We ran r2SCAN on Y<sub>3</sub>Fe<sub>2</sub>Si<sub>3</sub> [Cmcm] and found that its elastic tensor component C<sub>44</sub> is 60.8 GPa, its elastic tensor component C<sub>55</sub> is 77.5 GPa and its elastic tensor component C<sub>66</sub> is 90.7 GPa.